When MgCd3HgSeTe4 (Cm) is calculated with HSE06, the calculated VBM–CBM gap is 1.29 eV.
We ran r2SCAN+SOC on the (010) face of barium copper phosphide BaCu₂P₄ (No. 70) (12.6 Å film) and found that its work function Φ is 3.61 eV.
When CrSeBr (P3m1) is calculated with LDA, the total magnetic moment per atom is 1.00 μ_B/atom.
We ran PBEsol+D3 on the ordered AlAs₀.₆Sb₀.₄(010) surface (No. 44) (10.4 Å film) and found that its calculated minimum vertical band gap is 1.000 eV.
We ran r²SCAN on a substitutional Co impurity in elemental tantalum (No. 229) (1 in 32) (remark: doubtful) and found that its ΔE_sub is 0.23 eV.
We ran PET-OMat-S (machine-learned potential) on Sc25Cd2N27 (I4/mmm) (middle pair) and found that its pair interaction energy E_int (negative values indicate attraction) is 0.462 eV.
We ran r²SCAN on Cs2TcBr6 (Fm-3m) and found that its density of states N(E) averaged over approximately E_F ± 0.2 eV is 1.525 states/eV per atom.
We ran r²SCAN on the Pt-Cu compound PtCu₄ (No. 139) and found that its calculated VBM–CBM gap is 0.00 eV.
When a Sc substitutional on Ta in Ta-W compound TaW (No. 129) (1 in 16) is calculated with GGA-PBEsol, the ΔE_sub is 1.24 eV.
When the (001) face of Mg-In-Ga compound Mg₅In₆Ga (No. 71) (13.5 Å film) is calculated with GGA-PBEsol, the surface energy γ is 0.67 J/m2.
When a neutral H interstitial in copper diphosphide (No. 14) (24-atom cell, Cu-rich) is calculated with PET-OMAD-S (machine-learned potential), the formation energy E_f is 0.97 eV.
When the Ba-Mg-In compound Ba₃Mg₂In₇ (No. 166) is calculated with HSE06, the calculated VBM–CBM gap is 0.00 eV.
When the (100) face of Mg-Ag-Cu compound MgAg₂Cu (No. 119) (9.8 Å film) is calculated with LDA (remark: doubtful: it includes the strain energy of another functional's geometry), the surface energy γ is 1.29 J/m2.
When the potassium rubidium molybdenum selenide KRb₂MoSe₄ (No. 121) is calculated with r²SCAN, the calculated density is 3.761 g/cc, the ⟨d_NN⟩ is 2.739 angstrom, the average distance between K and its 4 nearest neighbours is 3.250 angstrom and the average distance between Rb and its 4 nearest neighbours is 3.391 angstrom.
When the hafnium tantalum tungsten carbide HfTa₂WC₄ (No. 160) is calculated with SG4, the E_f is -0.60 eV atom⁻¹.
We ran HSE06+D3(BJ) on a neutral Se-on-Pt antisite (site 3 of 4) in ordered PtSe₁.₅Te₀.₅ (No. 156) (36-atom cell) and found that its density of states N(E) averaged over approximately E_F ± 0.4 eV is 0.189 states/eV per atom.
When YVOSe2 (C2/m) is calculated with PBEsol+DMFT, the maximum dynamically screened moment of a d shell in the paramagnetic state is 2.202 μB and the maximum instantaneous local moment of a d shell is 2.503 μB.
When a Li substitutional on Zn (site 3 of 3) in cadmium zinc telluride CdZn₅Te₆ (No. 115) (1 in 10) is calculated with HSE06 (remark: doubtful: it includes the strain energy of another functional's geometry), the ΔE_sub is 0.46 eV.
When the Li₂AcBS₄(100) surface (No. 121) (15.8 Å film) is calculated with MS0 (remark: doubtful: it includes the strain energy of another functional's geometry), the surface energy γ is 0.73 J/m2.
When a neutral Mn vacancy in Ta-Nb-Mo-Mn compound TaNbMoMn (No. 216) (32-atom cell) is calculated with LDA, the density of states N(E) averaged over approximately E_F ± 0.4 eV is 0.765 states/eV per atom.
We ran optPBE-vdW on a neutral Ni-on-In antisite in NiAu2In (P4/mmm) (32-atom cell, from the pure elements) (remark: doubtful: it includes the strain energy of another functional's geometry) and found that its formation energy E_f is 0.19 eV.
We ran GGA-PBEsol on the zinc iron selenide Zn₂₅Fe₂Se₂₇ (No. 160) (far pair) and found that its calculated largest gap near E_F is 0.471 eV and its calculated HOMO-LUMO gap is 0.000 eV.
We ran LDA on a Fe substitutional on Si (next to 2 Si and 6 Zr) in zirconium disilicide (No. 63) (1 in 36) (remark: doubtful: it includes the strain energy of another functional's geometry) and found that its ΔE_sub is 1.45 eV.
We ran GGA-PBEsol on a neutral He interstitial in Mg-In-Ga compound MgIn₄Ga₄ (No. 139) (27-atom cell) (remark: doubtful) and found that its density of states N(E) averaged over approximately E_F ± 0.4 eV is 0.377 states/eV per atom.
When an I substitutional on Te in Sb₃Te₂ (No. 166) (1 in 26) is calculated with r2SCAN+D4, the ΔE_sub is -0.74 eV.
When the Ti-Co-Pd compound Ti₂CoPd (No. 65) is calculated with optB86b-vdW, the density of states N(E) averaged over approximately E_F ± 0.4 eV is 1.214 states/eV per atom.
We ran HSE12 on a (100) film of Ca-Pd-In-Ga compound CaPd₂InGa (about 9 Å thick (on the ordered crystal's own axes), with Sn for the outermost Ga) and found that its density of states N(E) averaged over approximately E_F ± 0.2 eV is 0.425 states/eV per atom.
We ran r²SCAN on a (001) film of indium(I) tetraiodoindate(III) (about 11 Å thick, with Br for the outermost I) and found that its valence band maximum below the vacuum level is 6.39 eV.
When a (100) film of Pd-Ni compound PdNi₄ (about 7 Å thick ({211} on the underlying cubic axes), with Fe for the outermost Ni) is calculated with PBEsol+DMFT, the maximum dynamically screened moment of a d shell in the paramagnetic state is 2.848 μB and the maximum instantaneous local moment of a d shell is 2.967 μB.
When Si substituting for Al in Zr2InAl (I4/mmm) (1 in 8) is calculated with r²SCAN, the density of states N(E) averaged over approximately E_F ± 0.4 eV is 0.604 states/eV per atom.
When the (110) face of nickel germanide Ni₅Ge (No. 67) (4.0 Å film) is calculated with BEEF-vdW (remark: doubtful: it includes the strain energy of another functional's geometry), the surface energy γ is 1.61 J/m2.
When the (001) surface of Cr3C (Pnma) (8.9 Å film) is calculated with HSE06 (remark: doubtful: it includes the strain energy of another functional's geometry), the surface energy γ is 2.99 J/m2.